Simulation summary

optB88-vdW//rev-vdW-DF2 predicts that Ru(MeCp)2 adsorbed on Ru(0001) (remark: the same calculation in rev-vdW-DF2 missed its lab check) has an E_ads (negative if bound) of -1.27 eV and a formation energy referenced to solid Ru and gas-phase CH4 and H2 of 11.61 eV.
rev-vdW-DF2//r2SCAN+rVV10 gives the reaction C3H9Si* + H2 → C3H10Si + H* at a full inhibitor layer of (dimethylamino)trimethylsilane (bound by SiMe3(NMe2) + H* → SiC3H9* + C2H7N; 2.7 per nm²) on amorphous WO3 surface bearing 4.1 OH groups per square nanometer, a model of the native oxide on W metal (simulation cell cross-section 1.46 nm²) (remark: r2SCAN+rVV10 missed its lab check on layers' densities and losses; one patch of a glass that a learned potential made) a reaction energy before product desorption, relative to the separated reactants of 1.10 eV, a ΔE_rxn (separated reactants → separated products) of 1.42 eV and a by-product desorption energy of 0.32 eV.